First-principles data

| Formula | System | Functional | Remark | Result |
|---|---|---|---|---|
| elementary step *SiIN(C(CH3)(NCH(CH3)2))(CH(CH3)2) → *SiN(C(CH3)(NCH(CH3)2))(CH(CH3)2) + *I on the Co/Si termination of CoSi2(110) | - | RPBE//rev-vdW-DF2 | not checked against measurements | reaction energy relative to isolated adsorbed species, without coadsorbate interactions -1.19 eV |
| bond-breaking step that turns adsorbed CH2CHC into adsorbed CHCHC plus hydrogen adatom on Si/Ti-terminated Ti5Si3(0001) | - | rev-vdW-DF2 | this method missed its lab check; the program warned about an electronic state | activation barrier relative to the adsorbed reactant 0.74 eV |
| ferroelectric Pca2_1 Hf0.5Zr0.5O2(001) film sandwiched between Ti-terminated TiN(111) electrodes under short-circuit conditions | single-domain ordered-alloy slab with 10 cation planes, rock-salt-structured TiN strained to match it, abrupt contacts, P = 0 for cubic fluorite | PBEsol on r²SCAN+rVV10 geometries | not checked against measurements; the film became distorted at an interface | electric field across the film thickness (negative when opposing the polarisation) -1.9 MV/cm |
| amorphous In-Ga mixed oxide with a molar In-to-Ga ratio of 1:1 | O atom (bonded to 3 Ga at 1.82 to 1.97 Å), no defects, quench #5 | r2SCAN | such values missed their lab check; a learned potential made the glass | oxygen-17 quadrupolar coupling C_Q 4.68 MHz; EFG tensor asymmetry 0.46 |